Simulation summary

Sn₂Si₃CGe₄ (R3m, #160), under 6 GPa pressure by vdW-DF -> density of states within about 0.2 eV of the Fermi level 0.111 states/eV per atom
Cs2CuF6 (Fm-3m), -1% uniaxial strain along [111] by PBE -> density of states within about 0.2 eV of the Fermi level 0.604 states/eV per atom, spin polarisation near the Fermi level 99.99 %, largest spin moment on one atom 0.482 μB, energy relative to the unstrained cell 0.282 meV/atom, uniaxial stress, positive in tension -0.163 GPa
ordered Hf₀.₂₅Ti₀.₇₅Si (Pmmm, #47), -0.5% equibiaxial strain in (010) by PBEsol -> density of states within about 0.2 eV of the Fermi level 0.535 states/eV per atom, mean in-plane stress, positive in tension -1.312 GPa
Hf2Ta2NbC5 (R-3m), +2% biaxial strain in the (0001) plane by rSCAN -> density of states within about 0.2 eV of the Fermi level 0.238 states/eV per atom